Computed values

| crystal | symmetry | system | method | remark | result |
|---|---|---|---|---|---|
| trimethylsilylated α-cristobalite SiO2(101) (2.4 OSiMe3/nm², 2.4 OH/nm²) | - | Nb atom (bonded to 5 Cl, and to O of the surface) of intact adsorbed NbCl5, coverage 0.61 per nm² | r²SCAN on r²SCAN+rVV10 geometries | one of several forms of this termination | Bader charge of Nb (ground state) 2.42 e |
| Nb on Cu's site in amorphous Cu50Ta50 | - | mean over sites | r2SCAN | a learned potential made the glass | Bader charge of Nb 0.37 e; Bader volume of Nb 15.4 Å³; magnetic moment of Nb 0 μB; distance from Nb to its nearest atom 2.50 Å |
| Pd2Si | P-62m, no. 189 | niobium diffusing by the vacancy mechanism, on Pd's site, paired with a vacancy of Pd | r2SCAN | - | Bader charge of Nb (at the transition state) 1.19 e; magnetic moment of Nb (at the transition state) 0 μB; relaxation volume (at the transition state) 5.7 Å³; shortest Nb-Si distance (at the transition state) 2.57 Å; shortest Nb-Pd distance (at the transition state) 2.80 Å |
| Nb interstitial in a-W39Si23N38 | - | relaxed from the largest voids, mean over sites | r2SCAN | a learned potential made the glass | Bader charge of Nb (at rest) 1.67 e; Bader volume of Nb (at rest) 12.7 Å³; magnetic moment of Nb (at rest) 0 μB; distance from Nb to its nearest atom (at rest) 2.08 Å |
| TiAl3 | I4/mmm | Nb migration by the vacancy mechanism, starting from Nb on Al's site and a vacancy of Al, whose lowest pair has Nb moved to Ti's site | r2SCAN | - | Bader charge of Nb (at the transition state) -0.43 e; magnetic moment of Nb (at the transition state) 0.03 μB; relaxation volume (at the transition state) -0.1 Å³; shortest Nb-Al distance (at the transition state) 2.68 Å; shortest Nb-Ti distance (at the transition state) 2.86 Å |
| Nb interstitial in hydrogenated amorphous silicon carbonitride (a-SiCN:H, 39 at.% H) | - | charge +1, mean over cells' lowest sites | r2SCAN | the glass is a bond-switching model | Bader charge of Nb 1.70 e; net spin moment 1.5 μB |